When a molybdenum-on-manganese substitution in WMn4Al (F-43m) (1-in-16 replacement) is calculated with DFT-PBEsol, the substitution energy is 0.90 eV. We ran DFT-HSE06 on RbBaBr3 (Pmmn) and found that its mean electron effective mass is 0.38 electron masses.